| compound | case | method | remark | result |
|---|---|---|---|---|
| α-quartz SiO2(0001) slab at a geminal hydroxyl coverage of 9.7 OH/nm² | etch step (*O)Si(OH)3 + H2O(g) → *OH + Si(OH)4(g) (H2O breaking the last Si-O back bond; once the site has reacted with 1 H2O), 1.44 nm² cell | r2SCAN+rVV10 | - | ZPE correction to Ea (adsorbed state → TS) -0.04 eV; vibrational zero-point correction to the saddle-point energy relative to the infinitely separated reactants 0.07 eV; zero-point vibrational energy (ZPVE) correction to the pre-reaction adsorption energy 0.11 eV; zero-point contribution to ΔE_rxn from separated reactants to separated products 0.01 eV |
| otherwise H-covered Si(001)-2×1 with unrebonded SB steps | reaction Br* + H* → HBr(g) (recombinative desorption) at two neighbouring atoms of a step's edge (Ge-Br and Ge-H), 4.73 nm² cell | r2SCAN+rVV10 | the saddle may be that of another motion | ZPE correction to the barrier -0.07 eV |